Simulation summary

hybrid DFT (HSE06) gives the (10-10) surface of Y2Ir3Ga (P63/mmc) (9.5 Å film) a calculated band-gap energy of 0.00 eV. hybrid DFT (HSE06) gives Y<sub>5</sub>Sc<sub>3</sub>As<sub>2</sub>P<sub>6</sub> (R-3m) a calculated band-gap energy of 0.00 eV. hybrid DFT (HSE06) gives LiRhS<sub>2</sub> (lithium rhodium sulfide) (P-3m1) a calculated band-gap energy of 1.96 eV. DFT (PBEsol) predicts that the (110) surface plane of PuRu intermetallic (Pm-3m) (11.7-Å-thick slab) (remark: doubtful) has a calculated band-gap energy of 0.00 eV. hybrid DFT (HSE06) predicts that MgZrO3 (I4/mcm) has a calculated band-gap energy of 3.55 eV. DFT (LDA) predicts that the (110) surface plane of TiIrCoAl intermetallic (P4mm) (10.6-Å-thick slab) has a calculated band-gap energy of 0.00 eV. DFT (LDA) predicts that IrAsTe (P2<sub>1</sub>/c) (remark: doubtful: the gap is so narrow that the bands may be crossed or inverted) has a calculated band-gap energy of 0.02 eV. SG4 gives the (100) surface plane of ordered MgS<sub>0.8</sub>Se<sub>0.2</sub> (I4/mmm) (7.4-Å-thick slab) a calculated band-gap energy of 1.19 eV.